Simulation summary

Li₃NbO₄ (lithium orthoniobate) (space group I4/mmm), (100) surface plane, film 10.2 angstroms in thickness | PBEsol | surface energy γ 0.6 J/m²
NiScMg, (001)-oriented slab, thickness: approx. 8 Å, indexing: ordered cell, substitution: Cd for outermost Mg | PBEsol | density of electronic states g(E) within roughly 0.2 eV on either side of the Fermi level 0.885 states/eV per atom
Ba2CN2BrI (space group Cm), neutral C-on-Br antisite, 28-atom cell, from the pure elements | SevenNet-l3i5+D3(BJ) (machine-learned potential) | energy of formation 8.5 eV
AlTa₄C₃ MAX phase, Au atom occupying an Al lattice site, 25% Au-doped | r²SCAN | unit-cell edge length a 3.128 Å | unit-cell parameter c 24.19 Å | average bond length at the dopant site (12 nearest neighbors) 3.021 Å | volume change per atom 0.258 %